We ran r2SCAN on MnRuZn2 (I4/mmm, #139) and found that its plasma frequency is 5.37 eV, its rms Fermi velocity is 6.73 ×10⁵ m/s, its resistivity times mean free path is 12.1 ×10⁻¹⁶ Ω m², its lowest plasma frequency is 5.14 eV, its highest plasma frequency is 5.80 eV and its resistivity times mean free path along best axis is 11.0 ×10⁻¹⁶ Ω m².